A neutral Ni-on-Pd antisite defect (next to 2 Fe, 4 Ni and 6 Pd) in FePd2Ni (space group P2/m, no. 10) (calculated in a cell of 32 atoms) was studied in PBEsol, where its density of states within about 0.4 eV of the Fermi level equals 1.038 states/eV per atom, its spin polarisation near the Fermi level equals -61.41 %, its net spin moment of the cell equals 34.27 μB and its largest spin moment on one atom equals 3.017 μB.
A neutral N-on-C antisite defect in VW2CN2 (space group P-6m2, no. 187) (calculated in a cell of 24 atoms) was studied in HSE06, where its density of states within about 0.4 eV of the Fermi level equals 0.336 states/eV per atom.